Mo4Ru3Co (No. 139) by SevenNet-0 (machine-learned potential) => polycrystalline shear modulus in the Voigt-Reuss-Hill approximation 26.03 GPa, VRH-averaged elastic modulus E 75.49 GPa, C11 273.4 GPa, C12 240.4 GPa, C13 244.6 GPa, C33 272.1 GPa
Ir3B2 (No. 74), -0.5% axial strain in the [001] direction by MACE-MPA-0 (machine-learned potential) => mean atomic volume 11.8 Å^3/atom
Ti4TaCrB4 (No. 156) by PET-OMat-S (machine-learned potential) (remark: without LO-TO splitting) => top zone-centre optical mode 636 1/cm
CrCo2Sn (No. 225) by MACE-MPA-0 (machine-learned potential) => frequency of the lowest Γ-point optical mode (negative values denote imaginary frequencies) 183.2 1/cm
C18H14O2Se2 (P-1), +0.75% biaxial strain in the (010) plane by DD-r2SCANH (remark: doubtful: the k-mesh, or the interpolation on it, may be too coarse) => calculated electronic band gap 1.30 eV
SrSc2O4 (strontium scandate) (No. 40) by SevenNet-l3i5+D3(BJ) (machine-learned potential) (remark: without LO-TO splitting) => top zone-centre optical mode 715 1/cm
ordered ZnS0.5Se0.5 (No. 8), -1% axial strain in the [100] direction by PBEsol => hole effective mass mh* harmonically averaged over directions 0.331 mₑ, E_strain 0.602 meV per atom, σ_uniaxial (tensile > 0) -0.846 GPa
BaSrAl4S8 (No. 21) by r²SCAN => mean atomic volume 24.7 Å^3/atom
Cr2AgS4 (No. 227), ↑↑ spin arrangement by mBEEF => mean atomic volume 18.8 Å^3/atom
Ba5Ga5Sn (No. 187), +3.6% (0001) biaxial strain, out-of-plane dimension fixed by rev-vdW-DF2 => average DOS within approximately ±0.4 eV of the Fermi level 0.446 states/eV per atom
LiBa2O6Br (No. 225) by PBE0 => calculated electronic band gap 2.99 eV
MnFePt2Ni2 (No. 3) by r²SCAN (remark: doubtful: it includes the strain energy of another functional's geometry) => ΔHf -0.14 eV per atom
A15 Mo3Pt (Pm-3n), at 20 GPa by r²SCAN => calculated electronic band gap 0.00 eV [observed: Mo3Pt (A15, Pm-3n) at ambient pressure: band gap = 0 eV (a metal, no gap)]
MnAu6Zn (No. 12) by LDA (remark: doubtful: it includes the strain energy of another functional's geometry) => ΔHf -0.02 eV per atom
C6H8Cl6Cu2N4 (No. 2), ε_biax = -0.8% in the (001) plane by r2SCAN+D4 (remark: not the ground state) => calculated electronic band gap 0.86 eV
C16H4I4N4 (No. 2), at a pressure of 1.5 GPa by rVV10 => calculated direct band gap 1.153 eV
CdTe (cadmium telluride) (No. 136), +2.25% [001]/[110] shear strain by DD-RSH-CAM => calculated electronic band gap 1.68 eV [observed: unstrained CdTe (zinc blende, F-43m): band gap = 1.5 eV]
Ta6AgAu (Pm-3) by EAM (force field) => mean atomic volume 18.8 Å^3/atom
ordered K0.5Na2.5As (No. 71) by LDA => frequency of the lowest Γ-point optical mode (negative values denote imaginary frequencies) 53.75 1/cm
Ni12AlAs3 (No. 123) by vdW-DF-C09 => average DOS within approximately ±0.4 eV of the Fermi level 0.798 states/eV per atom
HfWSi (No. 189) by PET-OMat-S (machine-learned potential) => polycrystalline shear modulus in the Voigt-Reuss-Hill approximation 94.43 GPa, VRH-averaged elastic modulus E 243.3 GPa, C11 322.2 GPa, C12 135.1 GPa, C13 144.9 GPa, C33 243.6 GPa
PbFI, 2D slab by PBEsol => average in-plane Young's modulus Y2D 46.78 N/m
Ba2RuFeO6 (Fm-3m), +1.5% uniaxial strain along [111], other dimensions held by v2-sregTM => average DOS within approximately ±0.2 eV of the Fermi level 0.463 states/eV per atom, spin polarization near EF 67.73 %, maximum local spin moment 3.929 μB
YbFe2Ge2 (No. 139), AFM, alternating (001) planes by PBEsol+SOC (remark: 4f moments left out) => maximum local spin moment 1.739 μB, largest absolute orbital contribution to an atom's magnetic moment 0.056 μB